{"compound": "bare TiN(100)", "system": "N atom (in C2H6N; bonded to 2 C, and to Ti of the surface) of the adsorbed product of the step SiH(NMe2)3 → SiH(NMe2)2* + NMe2*, coverage 0.86 per nm²", "method": "RPBE ΔSCF on r2SCAN+rVV10 geometries", "remark": "its lab check passed, but had no case like this; the program warned about the relaxation's electronic state; the product may have lower forms", "EB(N 1s) (EF = 0, calibrated to one experimental line) [eV]": 397.77, "EB(N 1s) − EB(substrate N 1s) [eV]": 0.56}
{"compound": "clean (110)-oriented GaAs surface", "system": "N atom (bonded to H and 2 C, and to Ga of the surface) of intact adsorbed HNMe2, areal coverage of 0.74 per square nanometer", "method": "HSE06 ΔSCF on r2SCAN+rVV10 geometries", "remark": "its lab check passed, but had no case like this", "EB(N 1s) (adsorbate-free surface E_vac = 0, calibrated to one experimental line) [eV]": 405.33}
{"compound": "H/Ru(0001) (1 ML, fcc hollow)", "system": "N atom (in C12H31MoN4, which has no bond to the surface; bonded to 2 C and Mo) of reacted Mo(NtBu)2(NMe2)2 (turned into C12H31MoN4 (with H from the slab, with no bond to the surface)), areal coverage of 0.63 per square nanometer", "method": "RPBE ΔSCF on r2SCAN+rVV10 geometries", "remark": "its lab check passed, but had no case like this; other products may be lower; a charge-transfer final state, so the main line may lie higher", "EB(N 1s) (EF = 0, calibrated to one experimental line) [eV]": 398.80}
{"compound": "α-cristobalite SiO2(101) with 4.9 single silanols per nm²", "system": "N atom (in C8H17CoN2; bonded to 2 C and Co; accepting an H bond from O; one of 2 alike) of the adsorbed product of the step O-H* + Co(iPr-amd)2 → O-Co(iPr-amd)* + HiPr-amd (iPr-amd = N,N'-diisopropylacetamidinato), coverage 0.61 per nm²", "method": "HSE06 ΔSCF on r2SCAN+rVV10 geometries", "remark": "its lab check passed, but had no case like this; the product may have lower forms", "EB(N 1s) (adsorbate-free surface E_vac = 0, calibrated to one experimental line) [eV]": 403.28}
{"compound": "GaN(0001), with NH2 on three in four of the top Ga atoms and NH3 on the rest", "system": "surface N atom (bonded to 3 H and Ga; donating 2 H bonds to N, donating an H bond to O; 0.1 Å below the adsorbate-free surface's top heavy atom) beside reacted HCOOH (split into CHO2 (with no bond to the surface) and H (on N)), coverage 0.95 per nm²", "method": "r2SCAN ΔSCF on r2SCAN+rVV10 geometries", "remark": "its lab check passed, but had no case like this; the slab has an unscreened polarization field; the slab's own field lowers the top's lines by roughly 0.2 eV against the substrate's; other products may be lower", "EB(N 1s) (adsorbate-free surface E_vac = 0, calibrated to one experimental line) [eV]": 403.21, "EB(N 1s) − EB(substrate N 1s) [eV]": 2.27, "N 1s core-level shift excluding final-state screening, relative to the same line of the substrate [eV]": 0.76}
{"compound": "amorphous HfO2 with 6.7 F atoms/nm²", "system": "N atom (bonded to 2 C and Hf; one of 2 alike) of intact adsorbed Hf(NMe2)4, areal coverage of 0.84 per square nanometer", "method": "HSE06 ΔSCF on r2SCAN+rVV10 geometries", "remark": "its lab check passed, but had no case like this; one small patch, and a learned potential made the glass; the surface is metastable, as it has a lower form", "EB(N 1s) (adsorbate-free surface E_vac = 0, calibrated to one experimental line) [eV]": 403.82}
{"compound": "amorphous HfO2 on amorphous InGaZn4O7", "system": "added N atom (bonded to 1 H at 1.02 Å, 2 Ga at 1.90 to 1.91 Å and 1 Zn at 2.00 Å; 6.7 Å into the amorphous InGaZn4O7 from the interface) at N on O's site with added H (charge 0; 6.8 Å into the amorphous InGaZn4O7 from the interface) in a stack", "method": "r2SCAN ΔSCF on HSE06 geometries", "remark": "atoms' shifts narrowly missed their lab check; one small model of the interface", "N 1s BE vs. amorphous InGaZn4O7 VBM (calibrated to one measured line) [eV]": 396.12}
{"compound": "bare Co(0001)", "system": "N atom (bonded to H, C and N) of intact adsorbed benzotriazole, coverage 1.19 per nm²", "method": "r2SCAN ΔSCF on r2SCAN+rVV10 geometries", "remark": "its lab check passed, but had no case like this", "EB(N 1s) (EF = 0, calibrated to one experimental line) [eV]": 400.42}
{"compound": "hydroxylated β-Ga2O3(010) (5.8 terminal OH/nm², 5.8 bridging OH/nm²)", "system": "N atom (in NH2; bonded to 2 H, and to Ga of the surface; accepting an H bond from O) of the adsorbed product of the step OH* + NH3 → NH2* + H2O, areal coverage of 0.73 per square nanometer", "method": "HSE06 ΔSCF on r2SCAN+rVV10 geometries", "remark": "its lab check passed, but had no case like this; the product may have lower forms", "EB(N 1s) (adsorbate-free surface E_vac = 0, calibrated to one experimental line) [eV]": 403.17}
{"compound": "adsorbate-free Pd(111)", "system": "N atom (in C6H18N3Si; bonded to 2 C and Si, and to Pd of the surface; one of 2 alike) of reacted SiH(NMe2)3 (split into C6H18N3Si (on Pd) and H (on Pd)), areal coverage of 0.95 per square nanometer", "method": "PBEsol ΔSCF on r2SCAN+rVV10 geometries", "remark": "its lab check passed, but had no case like this; other products may be lower", "EB(N 1s) (EF = 0, calibrated to one experimental line) [eV]": 398.77}
{"compound": "nitrided 4H-SiC/SiO2 stack with (0001) and (000-1) interfaces", "system": "N atom (bonded to 1 H at 1.03 Å and 3 Si at 1.91 to 1.95 Å; bonded to the added H; 0.8 Å into the 4H-SiC from the interface at the C face (000-1) of 4H-SiC) at interstitial H (charge +1; 0.2 Å into the amorphous SiO2 from the interface at the C face (000-1) of 4H-SiC) in a stack", "method": "PBEsol ΔSCF on HSE06 geometries", "remark": "atoms' shifts narrowly missed their lab check; one small model of the interface", "N 1s CEBE (zero at EV of 4H-SiC, scale calibrated to one measured line) [eV]": 399.56}
{"compound": "adsorbate-free β-Si3N4(0001)", "system": "surface N atom (bonded to H and 2 Si; 0.4 Å below the adsorbate-free surface's top heavy atom; one of 3 alike) beside reacted SiMe4 (split into C4H9Si (on Si) and 3 × H (on N)), areal coverage of 0.67 per square nanometer", "method": "r2SCAN ΔSCF on r2SCAN+rVV10 geometries", "remark": "its lab check passed, but had no case like this; the surface is metastable, as it has a lower form; other products may be lower", "EB(N 1s) (adsorbate-free surface E_vac = 0, calibrated to one experimental line) [eV]": 403.19, "EB(N 1s) − EB(substrate N 1s) [eV]": 0.55, "N 1s core-level shift excluding final-state screening, relative to the same line of the substrate [eV]": 0.01, "N 1s core-level shift from the substrate line (final-state part only) [eV]": 0.54}
{"compound": "Si(100)-2×1 surface saturated with H–Si–Si–NH2 dimers, all oriented the same way within a row", "system": "surface N atom (bonded to 2 H and Si, and to Zr of the adsorbate; 0.1 Å below the adsorbate-free surface's top heavy atom) beside intact adsorbed Zr(NMe2)4, areal coverage of 0.85 per square nanometer", "method": "r2SCAN ΔSCF on r2SCAN+rVV10 geometries", "remark": "its lab check passed, but had no case like this", "EB(N 1s) (adsorbate-free surface E_vac = 0, calibrated to one experimental line) [eV]": 402.75}
{"compound": "OH-terminated m-ZrO2(-111) (4.5 bridging OH nm⁻²)", "system": "N atom (in C7H12NZr; bonded to 2 C and Zr, and to Zr of the surface) of the adsorbed product of the step O-Zr(C5H5)(NMe2)2* → O-ZrH(C5H5)(NMe2)* + MeN=CH2 (earlier: ZrCp(NMe2)3 binds at O-H and loses NMe2 as HNMe2), areal coverage of 0.75 per square nanometer", "method": "HSE06 ΔSCF on r2SCAN+rVV10 geometries", "remark": "its lab check passed, but had no case like this; the product may have lower forms", "EB(N 1s) (adsorbate-free surface E_vac = 0, calibrated to one experimental line) [eV]": 402.65}
{"compound": "clean (111)-oriented Cu2O surface", "system": "N atom (bonded to 2 C and Hf) of intact adsorbed HfCp(NMe2)3, areal coverage of 0.81 per square nanometer", "method": "PBEsol ΔSCF on r2SCAN+rVV10 geometries", "remark": "its lab check passed, but had no case like this; another termination may be more stable; the surface is metastable, as it has a lower form; partly dissociated, with a bond stretched by over 18%", "EB(N 1s) (adsorbate-free surface E_vac = 0, calibrated to one experimental line) [eV]": 403.14}
{"compound": "TiN(001)/m-ZrO2(010)/TiN(001) stack with 5.5 extra O atoms per nm²", "system": "N atom (bonded to 1 C at 1.32 Å and 5 Ti at 2.26 to 2.46 Å; bonded to the added C; in the electrode's outer plane) at interstitial C (1.3 Å outside the electrode's outer plane) in a stack", "method": "r2SCAN ΔSCF", "remark": "atoms' shifts narrowly missed their lab check; one small model of the interface", "N 1s core-electron binding energy (CEBE) from the Fermi level, with one-line calibration to experiment [eV]": 397.99, "N 1s CLS vs. the average BE in the defect-free electrode interior [eV]": 0.81}
{"compound": "surface-hydroxylated bixbyite-structured In2O3(111) bearing 3.4 bridge-bonded OH per nm²", "system": "N atom (in C9H17N2Zr; bonded to 2 C and Zr, and to In of the surface) of the adsorbed product of the step O-H* + ZrCp(NMe2)3 → O-Zr(C5H5)(NMe2)2* + HNMe2, areal coverage of 0.56 per square nanometer", "method": "HSE06 ΔSCF on r2SCAN+rVV10 geometries", "remark": "its lab check passed, but had no case like this; the product may have lower forms", "EB(N 1s) (adsorbate-free surface E_vac = 0, calibrated to one experimental line) [eV]": 402.81}
{"compound": "bare Ge(100) in the p(2×2) buckled-dimer reconstruction", "system": "N atom (bonded to H and 2 C, and to Ge of the surface) of intact adsorbed HNMe2, areal coverage of 0.78 per square nanometer", "method": "HSE06 ΔSCF on r2SCAN+rVV10 geometries", "EB(N 1s) (adsorbate-free surface E_vac = 0, calibrated to one experimental line) [eV]": 405.71}
{"compound": "TiN(111)/o-Hf0.5Zr0.5O2/TiN(111) capacitor", "system": "added N atom (bonded to 3 Ti at 2.13 to 2.17 Å and 2 Zr at 2.17 to 2.27 Å; 1.4 Å outside the electrode's outer plane that the polarization points towards) at interstitial N (1.4 Å outside the electrode's outer plane that the polarization points towards) in a stack", "method": "r2SCAN ΔSCF", "remark": "atoms' shifts narrowly missed their lab check; one small model of the interface; the stack's own moments are left out", "N 1s core-electron binding energy (CEBE) from the Fermi level, with one-line calibration to experiment [eV]": 396.96, "N 1s CLS vs. the average BE in the defect-free electrode interior [eV]": -0.11}
{"compound": "bare θ-TaN(0001), ending in Ta", "system": "N atom (in C4H12NSi; bonded to 2 C and Si, and to Ta of the surface) of reacted SiMe2(NMe2)2 (split into C4H12NSi (on Ta) and C2H6N (on Ta)), coverage 1.12 per nm²", "method": "r2SCAN ΔSCF on r2SCAN+rVV10 geometries", "remark": "its lab check passed, but had no case like this; the surface is metastable, as it has a lower form; other products may be lower", "EB(N 1s) (EF = 0, calibrated to one experimental line) [eV]": 399.04, "EB(N 1s) − EB(substrate N 1s) [eV]": 1.14, "N 1s core-level shift excluding final-state screening, relative to the same line of the substrate [eV]": 0.36, "N 1s core-level shift from the substrate line (final-state part only) [eV]": 0.78}
{"compound": "amorphous SiO2 film with TiN(001) top and bottom electrodes and 1.7 × 10¹⁴ cm⁻² of extra oxygen", "system": "N atom (bonded to 6 Ti at 2.05 to 2.20 Å; bonded to the added Ti; in the electrode's outer plane) at Ti on Si's site (2.1 Å into the amorphous SiO2 from the electrode's outer plane) in a stack", "method": "PBEsol ΔSCF on r2SCAN geometries", "remark": "atoms' shifts narrowly missed their lab check; one small model of the interface", "N 1s core-electron binding energy (CEBE) from the Fermi level, with one-line calibration to experiment [eV]": 397.58, "N 1s CLS vs. the average BE in the defect-free electrode interior [eV]": 0.14, "ΔE_init(N 1s) relative to the mean binding energy inside the electrode of the defect-free cell [eV]": 0.11, "final-state contribution to the N 1s core-level shift relative to the mean line inside the electrode without the defect [eV]": 0.03}
{"compound": "hydroxylated (0001) slab of wurtzite ZnO (bridging OH: 5.6 nm⁻²)", "system": "N atom (in H3N2; bonded to 2 H and N, and to Zn of the surface; donating an H bond to O) of the adsorbed product of the step OH* + N2H4 → NHNH2* + H2O, areal coverage of 0.92 per square nanometer", "method": "PBEsol ΔSCF on r2SCAN+rVV10 geometries", "remark": "the slab has an unscreened polarization field; the slab's own field lowers the top's lines by roughly 0.2 eV against the substrate's; the product may have lower forms", "EB(N 1s) (adsorbate-free surface E_vac = 0, calibrated to one experimental line) [eV]": 403.47}
{"compound": "adsorbate-free Pt(111)", "system": "N atom (in NH; bonded to H, and to 3 Pt of the surface) of the adsorbed product of the step NH2* → NH* + H* (earlier: NH2 is adsorbed alone), areal coverage of 0.94 per square nanometer", "method": "RPBE ΔSCF on r2SCAN+rVV10 geometries", "remark": "the program warned about the relaxation's electronic state; the product may have lower forms", "EB(N 1s) (EF = 0, calibrated to one experimental line) [eV]": 398.14}
{"compound": "amorphous HfO2 on amorphous In2O3", "system": "added N atom (bonded to 2 In at 2.05 to 2.08 Å and 2 Hf at 2.08 to 2.16 Å; 0.2 Å into the amorphous In2O3 from the interface) at an O vacancy with 2 N in place of 2 O beside it (charge +5; spin moment 1 μB; 0.7 Å into the amorphous In2O3 from the interface) in a stack", "method": "r2SCAN ΔSCF on HSE06 geometries", "remark": "atoms' shifts narrowly missed their lab check; one small model of the interface; the mean of any spin-split line; includes a wider rearrangement of the stack; an unsure alignment; atoms move off their sites; the defect has rebonded away from its first site", "N 1s BE vs. amorphous In2O3 VBM (calibrated to one measured line) [eV]": 394.17}